Calculated properties

[DFT-LDA] Cd2Zn2Mn3Sc2 (space group Fmm2): electronic density of states near the Fermi level (within about 0.4 eV) = 0.831 states/eV per atom